First-principles data

Crystal	Space group	experimental value	Method	Result
Bi₄As₂Se₃	P3̄m1, trigonal	-	rev-vdW-DF2	ρ_calc 8.01 g/cm3; energy relative to competing phases 26 meV/atom
Nb₃C₃Sb	P2₁/m, monoclinic	-	r2SCAN meta-GGA	ρ_calc 7.29 g/cm3; energy relative to competing phases 45 meV/atom; atomisation energy per atom 6.89 eV atom⁻¹; DOS(EF) 0.31 per eV per atom
ZnRhW₂	Pmma, orthorhombic	-	r2SCAN meta-GGA	ρ_calc 15.05 g/cm3; energy relative to competing phases 60 meV/atom; atomisation energy per atom 5.89 eV atom⁻¹; DOS(EF) 0.44 per eV per atom
In₂SbTe₂	P3̄m1, trigonal	-	r²SCAN+rVV10	ρ_calc 5.77 g/cm3; energy relative to competing phases 3 meV/atom; atomisation energy per atom 2.97 eV atom⁻¹; DOS(EF) 0.02 per eV per atom
Al₂KSbO₆	Pna2₁, orthorhombic	-	r2SCAN meta-GGA	ρ_calc 4.06 g/cm3; energy relative to competing phases 32 meV/atom; atomisation energy per atom 5.28 eV atom⁻¹
Co₂Mg₃H₁₂	P4̄m2, tetragonal	-	r2SCAN meta-GGA	ρ_calc 2.66 g/cm3; energy relative to competing phases -45 meV/atom; atomisation energy per atom 2.76 eV atom⁻¹
Pd₄Nb₃C₃	P4/nmm, tetragonal	-	r2SCAN meta-GGA	ρ_calc 9.41 g/cm3; energy relative to competing phases 96 meV/atom; atomisation energy per atom 6.21 eV atom⁻¹; DOS(EF) 0.46 per eV per atom
Li5Cd4In2VS12	P-4	-	r2SCAN meta-GGA	ρ_calc 3.46 g/cm3; atomisation energy per atom 3.41 eV atom⁻¹
ordered Sr₀.₅Ca₀.₅S	Fd3̄m, cubic	-	r2SCAN meta-GGA	ρ_calc 3.15 g/cm3; energy relative to competing phases 13 meV/atom; atomisation energy per atom 4.90 eV atom⁻¹
Ga₂CrV₄Ti	R3m, rhombohedral	-	r2SCAN meta-GGA	ρ_calc 6.37 g/cm3; energy relative to competing phases 29 meV/atom; atomisation energy per atom 4.34 eV atom⁻¹
Ti₁₁BiN₁₁	I4/mmm, tetragonal	-	r2SCAN meta-GGA	ρ_calc 6.06 g/cm3; energy relative to competing phases 38 meV/atom; atomisation energy per atom 6.45 eV atom⁻¹; DOS(EF) 0.40 per eV per atom
Gd₄O₅	P3̄m1, trigonal	-	r2SCAN meta-GGA	ρ_calc 8.24 g/cm3; energy relative to competing phases 35 meV/atom; atomisation energy per atom 6.78 eV atom⁻¹; DOS(EF) 0.04 per eV per atom
MoGd₂O₅	P4/m, tetragonal	-	r2SCAN meta-GGA	ρ_calc 7.46 g/cm3; energy relative to competing phases 21 meV/atom; atomisation energy per atom 6.65 eV atom⁻¹
BiOF	P4₁22, tetragonal	BiOF (E0_1 type, P4/nmm): density 9.1 g/cm³	r2SCAN meta-GGA	ρ_calc 6.71 g/cm3; atomisation energy per atom 3.83 eV atom⁻¹
Mn₉Li₃O₁₆	C2, monoclinic	-	r²SCAN+U	ρ_calc 4.45 g/cm3; energy relative to competing phases 24 meV/atom; DOS(EF) 0.06 per eV per atom
(KrF2)2·HF	Cm	-	r²SCAN+rVV10	ρ_calc 3.53 g/cm3; energy relative to competing phases 30 meV/atom; atomisation energy per atom 1.35 eV atom⁻¹